Simulation summary

PtIr2Ti3(1 0 1) surface (space group P4/mmm), slab thickness = 11.1 Å / r2SCAN+SOC (remark: doubtful: it includes the strain energy of another functional's geometry) / surface energy: 2.43 J/m2